a free-standing (001) film of 6 cation layers cut from polar orthorhombic (Pca21) ZrO2, polar axis c, 1×2 cell, with 2 × (OH⁻ added on the positive face and H⁺ added on the negative face), doped with 2 In for Zr and 1 O vacancy per 53 Å² cell, dopants in the outermost cation layer at the polarization's positive face
functional: LDA on r2SCAN+rVV10 geometries
remark: not checked against measurements; includes a lasting rearrangement of the host; sensitive to the arrangement of H
change on doping in the vacuum-level step (polarization's positive face minus polarization's negative face): 0.70 eV

bare WC(0001), ending in W, ordered monolayer of the carboxylic acid C7H6O2 (R-COOH → RCOO* + ½ H2, R = phenyl)
functional: rev-vdW-DF2
remark: this kind of calculation missed its lab check; at one density or more, a carboxylate has bent over, and binds through its carbon too; at one density or more, a ring has leant over, and binds through its carbons
packing density with the lowest energy per molecule (out of 3.42, 3.9 and 4.55): 3.90 molecules/nm²

wurtzite gallium(III) nitride, complex formed by substitutional magnesium on the gallium site and substitutional zinc on the gallium site (Mg_Ga–Zn_Ga), global-minimum configuration found for each charge state
functional: DFT-r2SCAN
remark: not checked against measurements
relaxation volume (charge 0): 3.9 Å³
slope of the formation energy with tensile biaxial strain in the (001) plane (charge 0): -54 meV/%
slope of the formation energy with tensile strain under uniaxial stress along [100] (charge 0, minimum over orientations): -24 meV/%
slope of the formation energy with tensile strain under uniaxial stress along [100] (charge 0, maximum over orientations): -6 meV/%

quartz (silicon dioxide) (space group P3_221, no. 154), complex formed by substitutional boron on the silicon site and interstitial lithium (B_Si–Li_i), charge +1, spin 1/2, about C1 symmetry, nucleus: O with 2 Si at 1.60 to 1.62 Å, 2.61 Å from the atom with the most spin
functional: DFT-HSE06
principal ¹⁷O hyperfine value (smallest in size): -0.18 MHz
principal ¹⁷O hyperfine value (middle in size): 0.28 MHz
principal ¹⁷O hyperfine value (largest in size): -11.0 MHz
core-polarization part of the isotropic ¹⁷O hyperfine coupling: 2.69 MHz

non-crystalline InGaZnO4 formed by cooling at 270 kelvin per picosecond, O atom (bonded to 3 In and 1 Ga; 2.91 Å from the defect) at an O vacancy with one H 4.0 Å away (charge -1; as H on metal; the missing O was bonded to 2 In and 1 Ga; the metals nearest to the vacant site are Zn at 1.7 Å, In at 2.0 Å, In at 2.5 Å, Zn at 3.0 Å and Ga at 3.5 Å)
functional: HSE06 on r2SCAN geometries
remark: such values missed their lab check; a learned potential made the glass; it may ionize in a larger cell; metals trap two of the electrons, and in HSE06 such forms are almost never as stable as charge +1
quadrupole coupling C_Q of ¹⁷O: 2.22 MHz

amorphous In-Ga-Zn oxide (In:Ga:Zn = 2:1:3), O atom (neighbours Zn at 1.92 Å (which has 4 O), Zn at 1.97 Å (4 O), In at 2.19 Å (5 O), In at 2.20 Å (6 O); 2.67 Å from the defect) at an O vacancy holding one H (charge +1; as H on metal; the missing O was bonded to 2 In and 2 Zn; nearest metals Zn at 2.0 Å, In at 2.1 Å, In at 2.4 Å, Zn at 2.5 Å and Zn at 3.5 Å)
functional: LAK ΔSCF on r2SCAN geometries
remark: not checked against measurements; a learned potential made the glass; without the cell's charged background, about 0.2 eV higher per unit of positive charge
core-level O 1s binding-energy shift (relative to its element's mean in the defect-free film): 0.47 eV

clean Cu(111), Si atom (bonded to 3 O and C) of intact adsorbed SiPh(OMe)3, adsorbed at a surface density of 0.67 × 10¹⁴ per cm²
functional: r2SCAN+rVV10
shortest bond length Si-O: 1.63 Å
longest bond length Si-O: 1.64 Å
bond length Si-C: 1.84 Å
height above the adsorbate-free surface's top heavy atom: 3.0 Å

a-In–Ga–Zn–O with cation ratio In:Ga:Zn = 10:1:1, O atom (bonded to 4 In at 2.12 to 2.30 Å), melt-quench model no. 6, without defects
functional: DFT-r2SCAN
remark: such values missed their lab check; a learned potential made the glass
quadrupole coupling C_Q of ¹⁷O: -1.62 MHz
field-gradient asymmetry η: 0.56